{"compound": "Mg3TeO6", "space_group": "R-3", "method": "r2SCAN", "hole mass (in the ab plane) [m_e]": 6.4, "hole mass (along c) [m_e]": 6.7}
{"compound": "TlMnCl3", "space_group": "Pnma", "method": "r2SCAN+U", "hole mass (along a) [m_e]": 2.7, "hole mass (along c) [m_e]": 2.8, "hole mass (along b) [m_e]": 3.9}
{"compound": "vanadium antimonate", "space_group": "P2_1/c", "method": "r2SCAN", "hole mass (along c) [m_e]": 2.6, "hole mass (along b) [m_e]": 2.8}
{"compound": "Mo4O11", "space_group": "Pc", "method": "r2SCAN+U", "hole mass (along b) [m_e]": 0.87, "hole mass (along a) [m_e]": 1.3}
{"compound": "RbCoFeCl6", "space_group": "C2", "method": "r2SCAN+U+rVV10", "hole mass (along b) [m_e]": 3.9, "hole mass (along a) [m_e]": 4.7}
{"compound": "NaRaRhF6", "space_group": "P312", "method": "r2SCAN", "hole mass (in the ab plane) [m_e]": 47, "hole mass (along c) [m_e]": 30}
{"compound": "orthorhombic perovskite LaTmO3", "method": "r2SCAN", "hole mass (along c) [m_e]": 2.1, "hole mass (along a) [m_e]": 2.9, "hole mass (along b) [m_e]": 3.8}
{"compound": "RbTa(PO4)2", "space_group": "C2/m", "method": "r2SCAN", "hole mass (at 15° from [10−1]) [m_e]": 3.0, "hole mass (along b) [m_e]": 3.1, "hole mass (at 13° from [101]) [m_e]": 26}
{"compound": "KAgUS3", "space_group": "Cmcm", "method": "r2SCAN+rVV10", "hole mass (along c) [m_e]": 3.2, "hole mass (along a) [m_e]": 4.5}
{"compound": "C16H14Cu2I2N4S2", "space_group": "P2_1/c", "method": "r2SCAN+rVV10", "hole mass (along a) [m_e]": 0.97}
{"compound": "Tb3SbO7", "space_group": "Cmcm", "method": "r2SCAN", "hole mass (along a) [m_e]": 0.77, "hole mass (along b) [m_e]": 3.0, "hole mass (along c) [m_e]": 3.5}
{"compound": "TaC2H6TeCl5", "space_group": "Cmc2_1", "method": "r2SCAN+rVV10", "hole mass (along b) [m_e]": 0.96, "hole mass (along a) [m_e]": 2.0}
{"compound": "Ca5Si2As6", "space_group": "Pbam", "method": "r2SCAN", "hole mass (along c) [m_e]": 0.18, "hole mass (along b) [m_e]": 2.1, "hole mass (along a) [m_e]": 7.5}
{"compound": "Rb2HfBr4F2", "space_group": "C2/m", "method": "r2SCAN+rVV10", "hole mass (at 19° from [101]) [m_e]": 0.92, "hole mass (at 19° from [10−1]) [m_e]": 2.8, "hole mass (along b) [m_e]": 3.2}
{"compound": "Fr4CmO4", "space_group": "C2/m", "method": "r2SCAN+rVV10", "hole mass (along b) [m_e]": 2.6, "hole mass (at 2° from a) [m_e]": 24}
{"compound": "Cs2Mg2SnTe4", "space_group": "C2/m", "method": "r2SCAN+rVV10", "hole mass (along b) [m_e]": 0.42, "hole mass (at 3° from c) [m_e]": 1.0, "hole mass (at 3° from the normal to the bc plane) [m_e]": 3.8}